We ran PET-OMat-S (machine-learned potential) on Tl2MnGeCl6 [No. 148] (remark: not the ground state) and found that its volume per atom is 27.3 Å³ per atom.